Simulation summary

Within r2SCAN, a neutral Sb-on-Ga antisite (next to 4 Sb) in In2Ga2AsSb3 (Pm) (32-atom cell) is found to have a calculated E_gap (HOMO-LUMO) of 0.000 eV.
Ga19Pb2N9P12 (No. 8) (middle one of the dopant pairs) was studied in r²SCAN-L, where its calculated E_gap (HOMO-LUMO) equals 0.000 eV.
Within PBEsol, a neutral arsenic-site vacancy (V(As)) (site 4 of 4) in Al3As2Sb (No. 6) (48-site supercell) is found to have a calculated E_gap (HOMO-LUMO) of 0.000 eV.
An arsenic atom occupying a selenium lattice site (As(Se)) (site 2 of 3) in a sheet of PdSe6I2 (1/24 substitution) was studied in LDA, where its calculated E_gap (HOMO-LUMO) equals 0.346 eV.
A lead atom occupying an indium lattice site (Pb(In)) in InAl5As3Sb3 (No. 156) (1/4 substitution) was studied in HSE06, where its calculated E_gap (HOMO-LUMO) equals 0.000 eV.
Within PBEsol, a cadmium atom occupying a copper lattice site (Cd(Cu)) in wurtz-stannite MgCu2SiS4 (1/8 substitution) is found to have a calculated E_gap (HOMO-LUMO) of 0.000 eV.
Fe substituting for Pt in 1T-PtS2 (P-3m1) (1 in 9) was studied in OFR2 (remark: doubtful: the moment doesn't fit the electron count, so bands are partly filled on this k-mesh), where its calculated E_gap (HOMO-LUMO) equals 0.000 eV.
Within HSE06, the neutral indium self-interstitial (In(i)) in In6NP3As2 (No. 6) (24-site supercell) is found to have a calculated E_gap (HOMO-LUMO) of 0.000 eV.
Within HSE06, a manganese atom occupying a molybdenum lattice site (Mn(Mo)) in RbMo3S3 (No. 176) (x_Mn = 16.7%) is found to have a calculated E_gap (HOMO-LUMO) of 0.181 eV, a total spin moment per cell of 1 μB and a highest spin magnetic moment among all atomic sites of 3.265 μB.
Within HSE06, a lanthanum atom occupying a barium lattice site (La(Ba)) in Ba2OsHO6 (No. 8) (1/10 substitution) (remark: not the ground state) is found to have a calculated E_gap (HOMO-LUMO) of 1.075 eV, a total spin moment per cell of 6 μB and a highest spin magnetic moment among all atomic sites of 0.949 μB.
A neutral antimony-site vacancy (V(Sb)) (site 1 of 3) in In7P4Sb3 (No. 1) (28-site supercell) was studied in LDA, where its calculated E_gap (HOMO-LUMO) equals 0.000 eV.
Within rVV10, neutral antisite gallium on the indium sublattice (Ga(In)) (site 1 of 2) in In2Ga6Se7S (No. 156) (48-site supercell) is found to have a calculated E_gap (HOMO-LUMO) of 0.186 eV.
Cd2HgTe3 (No. 156) was studied in PBEsol+D3(BJ), where its calculated E_gap (HOMO-LUMO) equals 0.135 eV.
A gallium atom occupying a boron lattice site (Ga(B)) in Mg3BN3 (No. 123) (1/8 substitution) was studied in HSE06, where its calculated E_gap (HOMO-LUMO) equals 1.016 eV.
Within HLE17, Ir substituting for Si in Si2N2O (Cmc21) (1 in 24) is found to have a calculated E_gap (HOMO-LUMO) of 1.066 eV.
Within AM05, neutral antisite tin on the selenium sublattice (Sn(Se)) (site 4 of 4) in Pb7SnSe8 (No. 2) (32-site supercell) is found to have a calculated E_gap (HOMO-LUMO) of 0.000 eV.
Within PBEsol, Ba3NiSb2O9 (P-3m1) is found to have a calculated E_gap (HOMO-LUMO) of 0.000 eV.
Within HSE06, a tin atom occupying an aluminum lattice site (Sn(Al)) (site 2 of 4) in In2Al4As5Sb (No. 156) (1/16 substitution) is found to have a calculated E_gap (HOMO-LUMO) of 0.000 eV.
Within HSE06, a phosphorus atom occupying a selenium lattice site (P(Se)) (next to 1 Pb and 5 Sn) in PbSn3Se4 (No. 65) (1/16 substitution) is found to have a calculated E_gap (HOMO-LUMO) of 0.000 eV.
Within LDA, an arsenic atom occupying a tellurium lattice site (As(Te)) (site 1 of 5) in Pb6SnSe2Te5 (No. 107) (x_As = 4%) is found to have a calculated E_gap (HOMO-LUMO) of 0.000 eV.
As substituting for Se in Hf2PtS5Se (P3m1) (1 in 4) was studied in rev-vdW-DF2, where its calculated E_gap (HOMO-LUMO) equals 0.000 eV.
Within SCAN, a neutral arsenic-site vacancy (V(As)) (3-fold site) in AlB5P4As2 (No. 156) (36-site supercell) is found to have a calculated E_gap (HOMO-LUMO) of 0.000 eV.
Ge substituting for Al in H6AlO4I (C2/c) (1 in 4) was studied in r2SCAN, where its calculated E_gap (HOMO-LUMO) equals 1.117 eV.
Within HSE06+D3(BJ), a neutral zirconium-site vacancy (V(Zr)) in Zr2TiS6 (No. 164) (36-site supercell) (remark: doubtful: the moment doesn't fit the electron count, so bands are partly filled on this k-mesh) is found to have a calculated E_gap (HOMO-LUMO) of 0.000 eV, a total spin moment per cell of 1 μB and a highest spin magnetic moment among all atomic sites of 0.341 μB.